Crystal & System & Functional & Remark & Result \\
\hline
anion-doped polar o-ZrO$_2$ with 3.12% of the anion sites occupied by N and 1.56% of the O sites vacant as charge compensation & single-domain (001)-oriented film, +2% biaxial strain, Zr$_{32}$O$_{61}$N$_2$ supercell, axis 1 along the long axis, axis 3 along the polarization referenced to fluorite & r²SCAN+rVV10 & not checked against measurements & elastic tensor component C$_{44}$ 78 GPa; elastic tensor component C$_{55}$ 68 GPa; elastic tensor component C$_{66}$ 95 GPa \\
an adatom of Hf on free-standing monolayer 2H-WS2 & - & r²SCAN+rVV10 & such values missed their lab check & (+2/+1) defect level above the top of the valence band -0.33 eV; (+2/+1) defect level below the bottom of the conduction band 2.30 eV; (+2/+1) charge transition level relative to the vacuum level -6.28 eV \\
Ir & vacancy-mediated Ag diffusion on the Ir sublattice, path: the lowest for long-range travel & r2SCAN & the same calculation in PBEsol missed its lab check & ΔP$_{min}$, lowest principal value of the transition-state elastic dipole tensor less the orientational average of the ground-state one (P > 0 for expansion) -2.5 eV; ΔP$_2$ (ΔP$_1$ ≤ ΔP$_2$ ≤ ΔP$_3$), principal values of the saddle-point elastic dipole minus the orientation-averaged ground-state dipole, positive = expansive 6.8 eV; maximum eigenvalue of the elastic dipole difference P$_{saddle}$ − ⟨P$_{gs}$⟩, with ⟨ ⟩ the average over orientations (positive = expansive) 20.4 eV \\
low-density a-InGaZnO$_4$ (ρ = 5.24 g/cm³) & O atom (bonded to 2 In and 2 Zn at 2.09 to 2.18 Å), defect-free quenched configuration #4 & r2SCAN & such values missed their lab check; a learned potential made the glass & C_Q(¹⁷O) 3.50 MHz; electric field gradient asymmetry parameter 0.62 \\